Simulation summary

| Crystal | Space group | expt. | Method | Result |
|---|---|---|---|---|
| Au1 Ga2 | Fm-3m, No. 225 | a = 6.07 Å (fluorite type (C1)) | PBEsol | density 9.915 g/cm³; mean distance to the nearest neighbour 2.635 Å; lattice constant a 6.085 Å; mean distance from the Ga site to its 4 nearest neighbours 2.635 Å |
| Hf1 N4 Si2 | R3m, No. 160 | - | PBEsol | density 6.813 g/cm³; mean distance to the nearest neighbour 1.864 Å; lattice constant a 5.737 Å; mean distance from the Hf site to its first shell of neighbours 2.080 Å |
| Ge2Si | I4/mmm | - | LDA | density 5.665 g/cm³; mean distance to the nearest neighbour 2.704 Å; lattice constant a 3.209 Å; lattice constant c 9.868 Å; shortest distance from Si to another atom 2.704 Å |
| Se1 Zn1 | P63mc, No. 186 | Se1 Zn1 (F-43m): density 5.27 g/cm³ (300 K) | PBE | density 5.069 g/cm³; mean distance to the nearest neighbour 2.485 Å; lattice constant a 4.057 Å; lattice constant c 26.54 Å; mean distance from the Se site to its 4 nearest neighbours 2.486 Å |
| ZrP5 | Cmcm | - | PBE+D3(BJ) | density 4.202 g/cm³; mean distance to the nearest neighbour 2.335 Å; lattice constant a 3.648 Å; lattice constant b 9.531 Å; lattice constant c 11.19 Å; mean distance from the P site to its first shell of neighbours 2.523 Å |
| O1 Zn1 | P4/mmm, No. 123 | O1 Zn1 (P63mc): density 5.61 g/cm³ (theoretical density) | rev-vdW-DF2 | density 4.682 g/cm³; mean distance to the nearest neighbour 2.009 Å; lattice constant a 2.841 Å; lattice constant c 3.577 Å; mean distance from the Zn site to its 4 nearest neighbours 2.009 Å |
| As3 Ga1 In2 | Imm2, No. 44 | - | r2SCAN | density 5.479 g/cm³; mean distance to the nearest neighbour 2.520 Å; lattice constant a 4.210 Å; lattice constant b 12.64 Å; lattice constant c 5.971 Å; mean distance from the As site to its 4 nearest neighbours 2.583 Å |
| Pb | I41/amd, No. 141 | Pb (Fm-3m): density 11.34 g/cm³ (cast) | r2SCAN | density 10.71 g/cm³; mean distance to the nearest neighbour 3.215 Å; lattice constant a 6.210 Å; lattice constant c 3.333 Å; mean distance from the Pb site to its 6 nearest neighbours 3.254 Å |